Within RS-DDH, Nb substituting for Mg (4-fold site) in magnesium orthosilicate in Cmc2₁ (on 1 of 12 sublattice sites) is found to have a calculated widest gap near the Fermi level of 4.417 eV, a calculated gap between filled and empty levels of 2.689 eV, a net spin moment of the cell of 1 μB and a largest spin moment on one atom of 0.605 μB. In experiments on undoped Mg2SiO4 (forsterite, Pnma), the band gap is 8.8 eV (298 K, approximate value). A neutral vacancy on the Ag sublattice (site 3 of 3) in Sc₆Ag₅Bi in Immm (24 atoms per supercell, pure elements as reference) was studied in r²SCAN+SOC (remark: doubtful: it includes the strain energy of another functional's geometry), where its formation energy equals 1.27 eV.